First-principles data

r²SCAN+D3 predicts that O7 Se1 Te2 in Pmn21, orthorhombic (orbitals: O Se Te) has a proportion of tellurium p states at the top of the valence band of a free-standing single layer of 13 %, an O s-orbital character of the CBM in the freestanding monolayer of 11 %, an O p-orbital character of the CBM in the freestanding monolayer of 28 %, a Se s-orbital character of the CBM in the freestanding monolayer of 10 %, a Se p-orbital character of the CBM in the freestanding monolayer of 1 % and a Te s-orbital character of the CBM in the freestanding monolayer of 2 %.